DFT results

An atomically thin sheet of rhombohedral GeSe in #160 (1L) was studied in DFT (LDA), where its ΔEf equals -0.06 eV atom⁻¹.
Br6 Pb1 Zr1 in #149 was studied in rev-vdW-DF2, where its ΔEf equals -1.48 eV atom⁻¹.
CoNiAl2 in P21 was studied in DFT (PBEsol), where its ΔEf equals -0.53 eV atom⁻¹.
Ag1 P1 S3 in #12 was studied in DFT (PBEsol), where its ΔEf equals -0.19 eV atom⁻¹.
Within WC, KRb3Pd6Te8 in C2 (remark: doubtful: it includes the strain energy of another functional's geometry) is found to have a ΔEf of -0.58 eV atom⁻¹.
Cl5 Li2 Lu1 in #87 was studied in DFT (LDA), where its ΔEf equals -2.15 eV atom⁻¹.
Ag2 Cu1 In8 Ni1 in #89 was studied in DFT (PBE), where its ΔEf equals 0.00 eV atom⁻¹.
ordered ZnSn0.5Ge0.5O3 in #12 was studied in DFT (PBEsol), where its ΔEf equals -1.62 eV atom⁻¹.